Calculated properties

GGA-PBEsol gives Ga3AlAs4 (#115) (+2% biaxial strain in the (001) plane) a calculated electronic band gap of 0.43 eV. Experiment gives Ga0.75Al0.25As (alloy, F-43m) a band gap of 1.81 eV (film, 300 K, direct, reflectivity).
r²SCAN predicts that CoNiCuAl3 (#63) (at 3 GPa) has a DOS within ~0.4 eV of EF of 0.459 states/eV per atom.
PBE+U predicts that Gd3Pd6Ni2Ga (#194) has an a of 5.456 Å and a c of 16.63 Å.
r²SCAN predicts that Rb2PdI6 (#225) has an aggregate compressional wave velocity VP of 2.003 km s⁻¹, a shear sound speed (polycrystalline) of 1.058 km s⁻¹ and an elastic Debye temperature θD of 102.7 K.